We ran RPBE//r²SCAN+rVV10 on the reaction HCl(g) → HCl(surface, split or whole) on hydroxylated anatase TiO2(001) at 4.7 terminal OH per 100 Å² after adsorbing 6.2 HCl per 100 Å² (1.28 nm² cell) (remark: not checked against measurements) and found that its cumulative average reaction energy up to this coverage, starting from zero is -0.17 eV and its mean reaction energy between 4.7 nm⁻² and this coverage is 0.09 eV.
When the reaction Ru(CH3)Cp(CO)2(g) + 14 O3(g) → Ru(s) + 8 CO2(g) + 4 H2(g) + 14 O2(g) is calculated with ωB97M(2) with measured sublimation enthalpies (remark: the same calculation in ωB97M-V missed its lab check), the ΔHr at 298 K is -55.63 eV.
We ran optB88-vdW//r²SCAN+rVV10 on MoO2Cl2 adsorbed on a full inhibitor layer of ethanol (bound by EtOH → C2H5O* + ½ H2; 5.9 per nm²) on Mo(110) (clean surface) (1.54 nm² cell) (remark: not checked against measurements; it binds more strongly between the inhibitors; the adsorbed precursor is ionized, so this holds only at about one per cell) and found that its E_ads of the molecule (negative = bound) is -1.24 eV.
We ran ωB97M-V//ωB97X-D3(BJ) on gaseous SnH2Et2 (name: diethyldihydridotin) (remark: not checked against measurements; the ion is at best metastable) and found that its adiabatic EA is -0.65 eV and its vertical detachment energy (VDE) of the anion is 0.91 eV.